{"compound": "rutile SnO2", "system": "Al-In pair (Al_Sn–In_Sn), charge -1, spin 1/2, about Cs symmetry, nucleus: Sn with 6 O at 2.06 to 2.10 Å, 3.56 Å from the atom with the most spin", "method": "HSE06", "remark": "the isotropic part lacks core polarization", "Fermi contact term of the ¹¹⁹Sn hyperfine interaction [MHz]": 22.2, "¹¹⁹Sn dipolar hyperfine coupling T (A∥ = a_iso + 2T) [MHz]": -0.45}